With HSE06, we obtain for MnPdPt₄ (space group C2/m) (remark: not the ground state) an average DOS within approximately ±0.4 eV of the Fermi level of 0.629 states/eV per atom, a spin polarization around the Fermi energy of -27.56 % and a largest atomic spin magnetic moment of 4.400 μ_B. Calculations on a neutral Pt-site vacancy (site 1 of 5) in Mg₃Pt₁₂Bi (space group P4/mmm) (32-atom cell) with mBEEF yield an average DOS within approximately ±0.4 eV of the Fermi level of 0.672 states/eV per atom. With r2SCAN, we obtain for C on the N site (next to 3 Nb and 3 Ta) in HfTaNb₄N₆ (space group P-6m2) (1 in 24) an average DOS within approximately ±0.4 eV of the Fermi level of 0.261 states/eV per atom. With LDA, we obtain for a neutral Sb-site vacancy in HfRh₆Sb (space group P4/mmm) (32-atom cell) an average DOS within approximately ±0.4 eV of the Fermi level of 0.898 states/eV per atom. Calculations on As on the Sb site in Ca₆NiSb₂ (space group P-62m) (1 in 12) with r2SCAN+SOC yield an average DOS within approximately ±0.4 eV of the Fermi level of 0.550 states/eV per atom. With SCAN+rVV10, we obtain for TiTeSe2 (space group Pm) an average DOS within approximately ±0.4 eV of the Fermi level of 0.232 states/eV per atom. With LDA, we obtain for a neutral H interstitial in Ta2NbWS8 (space group P-6m2) (36-atom cell) an average DOS within approximately ±0.4 eV of the Fermi level of 0.436 states/eV per atom. With r2SCAN, we obtain for La on the Sr site in SrMg₂Au (space group Cmcm) (1 in 8) an average DOS within approximately ±0.4 eV of the Fermi level of 0.524 states/eV per atom. With PBEsol, we obtain for a neutral Te-on-B antisite in Hf2BTe (space group R-3m) (28-atom cell) an average DOS within approximately ±0.4 eV of the Fermi level of 0.363 states/eV per atom. Calculations on Li3LaAu4 (space group C2/m) with PBEsol yield an average DOS within approximately ±0.4 eV of the Fermi level of 0.377 states/eV per atom. With r2SCAN+D3(BJ)-ATM, we obtain for a neutral Au-site vacancy in CaAuBi (space group Cmc2₁) (24-atom cell) (remark: doubtful: the average over energy may be far from the value at the Fermi level itself, and can even change the other way) an average DOS within approximately ±0.4 eV of the Fermi level of 0.154 states/eV per atom. With MGGAC, we obtain for MoSi2-type Au2Al (space group I4/mmm) an average DOS within approximately ±0.4 eV of the Fermi level of 0.232 states/eV per atom.